Computed values

At the r²SCAN with HSE06 band edges level, a Be-for-C substitution (Be_C) in zinc-blende silicon carbide (atoms exchanged with reservoirs of the pure elements) (remark: not checked against measurements) shows a formation energy with Fermi level in mid gap of 5.62 eV and a most stable charge with Fermi level in mid gap of 1 e.
At the rev-vdW-DF2 with HSE06 band edges level, the Zn interstitial (Zn_i) in rhombohedral molybdenum disulfide (atoms exchanged with reservoirs of the pure elements) (remark: a lower state may be missing; not checked against measurements) shows a formation energy with Fermi level in mid gap of 1.75 eV and a most stable charge with Fermi level in mid gap of 1 e.
According to rev-vdW-DF2 with HSE06 band edges, a F-for-Te substitution (F_Te) in monoclinic arsenic telluride (at the 4i position with 3 As nearest neighbours, average bond length 2.82 Å, with elemental reservoirs) (remark: not checked against measurements) has a formation energy with Fermi level in mid gap of -2.06 eV and a most stable charge with Fermi level in mid gap of 1 e.
At the r²SCAN with HSE06 band edges level, the Na interstitial (Na_i) in ordered Ge0.25Si0.75 in P-4m2, tetragonal (ordered alloy, elemental reference states for all atomic chemical potentials) (remark: a lower state may be missing; not checked against measurements) shows a formation energy with Fermi level in mid gap of 1.30 eV and a most stable charge with Fermi level in mid gap of 1 e.
At the r²SCAN with HSE06 band edges level, the Cu interstitial (Cu_i) in alpha-alumina in R-3c, rhombohedral (atoms exchanged with reservoirs of the pure elements) (remark: a lower state may be missing; not checked against measurements) shows a formation energy with Fermi level in mid gap of 5.85 eV and a most stable charge with Fermi level in mid gap of 1 e.
According to rev-vdW-DF2 with HSE06 band edges, a Ca-for-Dy substitution (Ca_Dy) in cubic dysprosium oxide (substitutional 8a site bonded to 6 O, mean bond length at the site 2.28 Å, atoms exchanged with the pure elemental phases) (remark: the guest's 4f shell is frozen; not checked against measurements) has a formation energy with Fermi level in mid gap of 2.05 eV and a most stable charge with Fermi level in mid gap of -1 e.
At the DFT-HSE06 level, the F interstitial (F_i) in trigonal tellurium in P3121, trigonal (atoms exchanged with reservoirs of the pure elements) (remark: an unsure finite-size correction; a lower state may be missing; not checked against measurements) shows a formation energy with Fermi level in mid gap of -1.34 eV, a most stable charge with Fermi level in mid gap of 1 e, a formation energy with Fermi level at valence band top (charge +1) of -1.70 eV and a formation energy with Fermi level at valence band top (charge -1) of -0.96 eV.
At the DFT-HSE06 level, a Ce-for-Ti substitution (Ce_Ti) in anatase titanium dioxide in I41/amd, tetragonal (atoms exchanged with reservoirs of the pure elements) (remark: a hybrid suits this metal reservoir poorly; not checked against measurements) shows a formation energy with Fermi level in mid gap of 0.18 eV, a most stable charge with Fermi level in mid gap of 0.00 e, a formation energy with Fermi level at valence band top (charge +4) of -3.03 eV, a formation energy with Fermi level at valence band top (charge +3) of -2.77 eV, a formation energy with Fermi level at valence band top (charge +2) of -1.97 eV and a formation energy with Fermi level at valence band top (charge 0) of 0.18 eV.
According to r²SCAN with HSE06 band edges, a Ru-for-W substitution (Ru_W) in tungsten trioxide (WO3) in P21/c, monoclinic (atoms exchanged with reservoirs of the pure elements) (remark: not checked against measurements) has a formation energy with Fermi level in mid gap of 6.75 eV and a most stable charge with Fermi level in mid gap of 0.00 e.
According to rev-vdW-DF2 with HSE06 band edges, a P-for-Si substitution (P_Si) in hafnium silicate (HfSiO4) in I41/amd, tetragonal (atoms exchanged with reservoirs of the pure elements) (remark: not checked against measurements) has a formation energy with Fermi level in mid gap of 2.05 eV and a most stable charge with Fermi level in mid gap of 1 e.
According to r²SCAN with HSE06 band edges, a Hf-for-B substitution (Hf_B) in cubic boron phosphide (atoms exchanged with reservoirs of the pure elements) (remark: not converged with the cell's size; not checked against measurements) has a formation energy with Fermi level in mid gap of 4.74 eV and a most stable charge with Fermi level in mid gap of 1 e.
At the DFT-HSE06 level, the Na interstitial (Na_i) in monoclinic hafnium oxide in P21/c, monoclinic (atoms exchanged with reservoirs of the pure elements) (remark: a lower state may be missing; not checked against measurements) shows a formation energy with Fermi level in mid gap of 1.34 eV, a most stable charge with Fermi level in mid gap of 1 e, a formation energy with Fermi level at valence band top (charge +1) of -1.50 eV and a formation energy with Fermi level at valence band top (charge 0) of 3.92 eV.
According to r²SCAN+rVV10 with HSE06 band edges, a Fe-for-Sb substitution (Fe_Sb) in rhombohedral antimony telluride (atoms exchanged with reservoirs of the pure elements) (remark: an unsure finite-size correction; not checked against measurements) has a formation energy with Fermi level in mid gap of 0.45 eV and a most stable charge with Fermi level in mid gap of -1 e.
At the rev-vdW-DF2 with HSE06 band edges level, a S-for-O substitution (S_O) in cuprite cuprous oxide (atoms exchanged with reservoirs of the pure elements) (remark: not converged with the cell's size; not checked against measurements) shows a formation energy with Fermi level in mid gap of 1.53 eV and a most stable charge with Fermi level in mid gap of 0.00 e.
According to rev-vdW-DF2 with HSE06 band edges, a Gd-for-Sn substitution (Gd_Sn) in α-tin monoxide (atoms exchanged with reservoirs of the pure elements) (remark: an unsure finite-size correction; the guest's 4f shell is frozen; not checked against measurements) has a formation energy with Fermi level in mid gap of -3.18 eV and a most stable charge with Fermi level in mid gap of 1 e.
At the rev-vdW-DF2 with HSE06 band edges level, La on In's site in bixbyite In2O3 in Ia-3 (on the 24d site with 6 O neighbours at a mean 2.19 Å, with the pure elements as reservoirs) (remark: not checked against measurements) shows a formation energy with Fermi level in mid gap of -3.54 eV and a most stable charge with Fermi level in mid gap of 0.00 e.